Calculated properties

beta-Ga₂O₃, Zn_Ga-N_O pair, charge +3, spin 1/2, on the Ga site with 4 O at a mean 1.84 Å and the O site with 3 Ga at a mean 1.91 Å, about Cs symmetry | HSE06 | total spin population on the Ga atoms 0.03 electrons | total spin population on the N atoms 0.66 electrons | total spin population on the O atoms 0.29 electrons | total spin population on the Zn atoms 0.02 electrons